Calculated properties

harmonic transition-state theory on optB88-vdW//rev-vdW-DF2 predicts that the reaction MoCp2Cl2* + H* → MoCp2Cl* + HCl* on Mo(110) (remark: the same calculation in rev-vdW-DF2 missed its lab check on barriers; the barrier may be far too high, as the path may not begin at the reactant's lowest pose; probably too high; only an estimate, as no saddle converged) has a lg(kf/s⁻¹) at 200 °C, site-normalised, unit coverages of -19.4, a lg(kf/s⁻¹) at 300 °C, site-normalised, unit coverages of -13.3, a lg(kf/s⁻¹) at 400 °C, site-normalised, unit coverages of -9.1 and a log10 kb (s⁻¹ per site, unit coverages) at 300 °C of -20.2. harmonic transition-state theory on rev-vdW-DF2 gives the elementary step CH3NC(CH3)NCH2* + * → CH3NC(CH3)NCH* + H* on Ru(10-11) (remark: this method missed its lab check on barriers) a log10 k_fwd (s⁻¹) at 200 °C of 11.1, a log10 k_fwd (s⁻¹) at 300 °C of 11.4, a log10 k_fwd (s⁻¹) at 400 °C of 11.7, a log10 kb (s⁻¹ per site, unit coverages) at 300 °C of 6.1 and a log10 of the probability of reaction per surface impingement from the gas at 300 °C of 0.0.